Simulation summary

Crystal & Symmetry & System & Functional & Remark & Result \\
\hline
Ge1 Si7 Ti8 & P2/m, no. 10 & uniaxial [100] strain of +1.2% & PBE & - & DOS within ~0.4 eV of E$_{F}$ 0.605 states/eV per atom; stress along the uniaxial loading direction (positive for tension) 0.269 GPa \\
Ag5 Sr2 Zn5 & P6mm, no. 183 & +1% isotropic strain within the (0001) plane & PW91 & doubtful & DOS within ~0.4 eV of E$_{F}$ 0.468 states/eV per atom \\